Simulation summary

formula  case  theory  remark  result
(Mg, Si)-codoped w-GaN with Mg on 8.33% and Si on 8.33% of cation sites  no applied stress, one SQS realization with cell contents Ga₄₀Mg₄Si₄N₄₈  HSE06  the same calculation in r2SCAN+rVV10 missed its lab check  ε∞ perpendicular to c 4.94; ε∞ parallel to c 5.08
gaseous RuF(OH)  name: fluoro(hydroxo)ruthenium  CCSD(T)//ωB97X-D3(BJ)  not checked against measurements; a ground state's spin is unsure  adiabatic ionization energy (AIE) 9.56 eV